Calculated properties

At the RPBE//r2SCAN+rVV10 level, the reaction S-H* + WF6 → S-WF5* + HF (first ligand exchange) on SH/H-terminated Ge(100)-(2×1), one of each per dimer, with all SH groups on the same side of the dimer row (1.28 nm² cell) (remark: not checked against measurements) shows an adsorption energy before reaction (negative if bound) of 0.30 eV, a reaction energy (from the separated reactants to the separated products) of 0.89 eV, a reaction energy (from the separated reactants to the adsorbed products, before desorption) of 1.41 eV and a desorption energy of the gaseous product of -0.52 eV.

At the HSE06-D3(BJ)//r2SCAN+rVV10 level, the reaction O-H* + Sn(OtBu)4 → O-Sn(OtBu)3* + tBuOH (first ligand exchange) on hydroxylated rutile SnO2(110) at terminal and bridging OH coverages of 4.7 and 4.7 per nm² (1.29 nm² cell) (remark: not checked against measurements; crowded by its periodic images; sensitive to the slab's thickness) shows an adsorption energy before reaction (negative if bound) of -1.25 eV.

At the RPBE//r2SCAN+rVV10 level, the reaction O-W(NtBu)2(NMe2)* + H2O2 → O-W(NtBu)2(OOH)* + HNMe2 (co-reactant's ligand exchange; following O-H* + W(NtBu)2(NMe2)2 → O-W(NtBu)2(NMe2)* + HNMe2; the grafted W is bonded to one O of the surface) on low-cristobalite SiO2(101) carrying 4.9 single (Q³) SiOH groups per 100 Å² (1.63 nm² cell) (remark: not checked against measurements) shows an adsorption energy before reaction (negative if bound) of -0.20 eV, a reaction energy (from the separated reactants to the separated products) of -0.16 eV, a reaction energy (from the separated reactants to the separated products, at the best site found) of -0.29 eV, a reaction energy (from the separated reactants to the adsorbed products, before desorption) of -0.16 eV and a desorption energy of the gaseous product of 0.01 eV.

At the RPBE//r2SCAN+rVV10 level, the etch step ClF(g) → Cl (on the site's own Si) + F (on the site's own Si), with the surface's Si-Si (the named bond) and Si-F parted, and Si-F formed (the first reaction of ClF near the Si-Si back bond of (*Si)3SiF) on Si(111), with one F on each top Si atom (1.15 nm² cell) (remark: not checked against measurements) shows an adsorption energy before reaction (negative if bound) of 0.28 eV and a reaction energy (from the separated reactants to the product) of -2.71 eV.

At the rev-vdW-DF2//r2SCAN+rVV10 level, the etch step Cl2(g) → Cl (on 1 Al) + Cl (on 1 O) (Cl2 breaking its Cl-Cl bond) on clean alpha-Al2O3 (1-102) (1.22 nm² cell) (remark: not checked against measurements) shows an adsorption energy before reaction (negative if bound) of -0.77 eV and a reaction energy (from the separated reactants to the product) of -0.47 eV.

According to RPBE//r2SCAN+rVV10, the ligand transfer O* + Htfac → O-H* + tfac* (tfac = trifluoroacetylacetonate), which hands tfac to a top Ga atom (originally bonded to 3 O) on bare (010) face of beta-phase Ga2O3 (1.37 nm² cell) (remark: not checked against measurements; the surface is metastable, as it has a lower form) has an adsorption energy before reaction (negative if bound) of 0.13 eV, a reaction energy (from the separated reactants to the product) of -1.37 eV and a reaction energy (from the separated reactants to the product, in the surface's lowest form found) of -1.94 eV.

According to RPBE//r2SCAN+rVV10, the reaction N2H4 → NHNH2* + H* (dissociative adsorption) on (110) face of tungsten with 0.5 monolayer of atomic oxygen in a (2×1) superstructure on threefold-coordinated hollow sites (1.13 nm² cell) (remark: not checked against measurements) has an adsorption energy before reaction (negative if bound) of -0.54 eV, a reaction energy (from the separated reactants to the product) of -0.34 eV and a reaction energy (from the separated reactants to the product, at the best site found) of -1.54 eV.

According to ωB97M-V//r2SCAN+rVV10, the etch step *TiCl2 + HF(g) → *TiCl2-F + H (on 1 O), where F is shared with Ti (HF splitting its H-F bond) on chlorinated (110) surface of rutile TiO2 bearing 2.6 Cl/nm² at terminal sites and 2.6 Cl/nm² at bridging sites (at a site where one Ti atom starts bonded to O at 1.83, O at 1.84, O at 1.96, O at 2.01, Cl at 2.47, Cl at 2.50 Å, 1.15 nm² cell) (remark: not checked against measurements; includes the strain of a crowded layer; sensitive to the slab's thickness) has an adsorption energy before reaction (negative if bound) of -0.90 eV.

According to RPBE//r2SCAN+rVV10, the reaction O-H* + GaMe3 → O-GaMe2* + CH4 (first ligand exchange) on hydroxylated monoclinic HfO2 (-111) with terminal and bridging OH densities of 2.3 and 2.3 nm⁻² respectively (1.31 nm² cell) (remark: not checked against measurements; includes a rearrangement of the surface; other bonds change too) has an adsorption energy before reaction (negative if bound) of 0.37 eV.

According to r2SCAN+rVV10, the reaction O-H* + Ta(NtBu)(NEt2)3 → O-Ta(NtBu)(NEt2)2* + HNEt2 (first ligand exchange) on amorphous Ta2O5 with 4.7 OH per nm² (1.27 nm² cell) (remark: not checked against measurements; one patch of a glass that a learned potential made) has an adsorption energy before reaction (negative if bound) of -1.67 eV, a reaction energy (from the separated reactants to the separated products) of -1.87 eV, a reaction energy (from the separated reactants to the separated products, at the best site found) of -2.10 eV, a reaction energy (from the separated reactants to the adsorbed products, before desorption) of -2.69 eV and a desorption energy of the gaseous product of 0.82 eV.

At the HSE06-D3(BJ)//r2SCAN+rVV10 level, the reaction N-H* + BEt3 → N-BEt2* + C2H6 (first ligand exchange) on β-Si3N4(0001) with respective NH2 and NH surface densities of 6.0 and 6.0 nm⁻² (1.50 nm² cell) (remark: not checked against measurements) shows an adsorption energy before reaction (negative if bound) of -1.05 eV, a reaction energy (from the separated reactants to the separated products) of -1.57 eV, a reaction energy (from the separated reactants to the adsorbed products, before desorption) of -1.80 eV and a desorption energy of the gaseous product of 0.23 eV.

According to RPBE//r2SCAN+rVV10, the reaction H2(g) + Cl* → H* + HCl(g) (exchange with a surface group; the molecule's H atom bonds to the surface group's Cl atom, and the rest of the molecule stays on the surface) at a surface Ga atom on otherwise clean GaAs(111)A 2×2 surface (a neighbouring As bears H, 1.66 nm² cell) (remark: not checked against measurements) has an adsorption energy before reaction (negative if bound) of 0.03 eV, a reaction energy (from the separated reactants to the separated products) of 1.02 eV, a reaction energy (from the separated reactants to the adsorbed products, before desorption) of 1.00 eV and a desorption energy of the gaseous product of 0.03 eV.

According to ωB97M-V//r2SCAN+rVV10, the ligand transfer F* + CH3COOH → CH3COO* + HF, which hands CH3COO to a top Zn atom (originally bonded to 4 F and 1 O) on fluorinated wurtzite ZnO(10-10), with 11.9 F per nm² (1.34 nm² cell) (remark: not checked against measurements; the surface is metastable, as it has a lower form) has an adsorption energy before reaction (negative if bound) of -1.25 eV, a reaction energy (from the separated reactants to the separated products) of -0.32 eV, a reaction energy (from the separated reactants to the adsorbed products, before desorption) of -0.77 eV, a desorption energy of the gaseous product of 0.45 eV and a reaction energy (from the separated reactants to the separated products, in the surface's lowest form found) of -0.43 eV.

At the r2SCAN+rVV10 level, the reaction N-H* + ZrCp(NMe2)3 → N-Zr(C5H5)(NMe2)2* + HNMe2 (first ligand exchange) on TiN(111) capped by a complete NH layer occupying the next N layer's sites (0.93 nm² cell) (remark: not checked against measurements) shows an adsorption energy before reaction (negative if bound) of -0.96 eV, a reaction energy (from the separated reactants to the separated products) of -0.57 eV and a reaction energy (from the separated reactants to the adsorbed products, before desorption) of 0.38 eV.

According to r2SCAN+rVV10, the reaction C3H8(g) → CH(CH3)2* + H* (dissociative adsorption; CH(CH3)2 goes to the Al atom and H to the N atom) at two top atoms that face each other across a trough (bare Al and bare N) on clean AlN(10-10) (1.23 nm² cell) (remark: not checked against measurements) has an adsorption energy before reaction (negative if bound) of -0.61 eV and a reaction energy (from the separated reactants to the product) of -1.10 eV.

At the r2SCAN+rVV10 level, the reaction H(g) + CH3* → CH4(g) (abstraction by a radical) at a surface Si atom at a step's edge on otherwise H-terminated 4H-SiC(000-1) with bilayer steps (a neighbouring Si bears H, 2.62 nm² cell) (remark: not checked against measurements) shows an adsorption energy before reaction (negative if bound) of -0.10 eV, a reaction energy (from the separated reactants to the adsorbed products, before desorption) of -1.27 eV and a desorption energy of the gaseous product of 0.13 eV.

At the rev-vdW-DF2//r2SCAN+rVV10 level, the ligand transfer F* + SOCl2 → Cl* + SOFCl, which hands Cl to a top Hf atom (originally bonded to 6 F) on amorphous HfF4 (1.39 nm² cell) (remark: not checked against measurements; one site of one small amorphous model) shows an adsorption energy before reaction (negative if bound) of -0.78 eV, a reaction energy (from the separated reactants to the separated products) of 0.23 eV, a reaction energy (from the separated reactants to the adsorbed products, before desorption) of -0.11 eV and a desorption energy of the gaseous product of 0.34 eV.

According to r2SCAN+rVV10, the reaction NH3(g) + H* → NH2* + H2(g) (exchange with a surface group; the molecule's H atom bonds to the surface group's H atom, and the rest of the molecule stays on the surface) at a surface In atom on otherwise uncovered (10-10) surface of InN (1.61 nm² cell) (remark: not checked against measurements) has an adsorption energy before reaction (negative if bound) of -1.54 eV, a reaction energy (from the separated reactants to the separated products) of -0.33 eV, a reaction energy (from the separated reactants to the adsorbed products, before desorption) of -0.47 eV and a desorption energy of the gaseous product of 0.14 eV.

At the r2SCAN+rVV10 level, the etch step CHF3(g) → CHF2 (on 1 P) + F (on 1 In) (CHF3 breaking its C-F bond) on clean (110) surface of InP (1.47 nm² cell) (remark: not checked against measurements) shows an adsorption energy before reaction (negative if bound) of -0.36 eV and a reaction energy (from the separated reactants to the product) of -0.82 eV.

According to rev-vdW-DF2//r2SCAN+rVV10, the reaction GaCl3(g) → GaCl2* + Cl* (dissociative adsorption) at the two atoms of one dimer (bare As and bare As) on InAs(001)-β2(2×4), clean (the dimer is a top one, 2.96 nm² cell) (remark: not checked against measurements) has an adsorption energy before reaction (negative if bound) of -1.49 eV, a reaction energy (from the separated reactants to the product) of 0.21 eV and a reaction energy (from the separated reactants to the product, at the best site found) of -0.58 eV.

According to RPBE//r2SCAN+rVV10, the etch step CH3Cl(g) → CH3 (on 3 Co) + Cl (on 3 Co) (CH3Cl breaking its C-Cl bond) on uncovered Co(0001) surface (0.84 nm² cell) (remark: not checked against measurements) has an adsorption energy before reaction (negative if bound) of 0.15 eV and a reaction energy (from the separated reactants to the product) of -1.11 eV.

At the RPBE//r2SCAN+rVV10 level, the reaction SiH3(NiPr2) → SiH3* + NiPr2* (dissociative adsorption) on bare GaN(10-10) (0.99 nm² cell) (remark: not checked against measurements) shows an adsorption energy before reaction (negative if bound) of 0.59 eV.

At the r2SCAN+rVV10 level, the etch step HF(g) → F (on 1 Ga) + H (on 1 Sb) (HF splitting its H-F bond, starting over Ga and Sb) on bare GaSb(110) slab (1.58 nm² cell) (remark: not checked against measurements) shows an adsorption energy before reaction (negative if bound) of -0.46 eV and a reaction energy (from the separated reactants to the product) of -0.46 eV.

At the r2SCAN+rVV10 level, the reaction AlMe3 → AlMe2* + Me* (dissociative adsorption) on bare MgO(100) (1.41 nm² cell) (remark: not checked against measurements) shows an adsorption energy before reaction (negative if bound) of -2.03 eV and a reaction energy (from the separated reactants to the product) of 0.07 eV.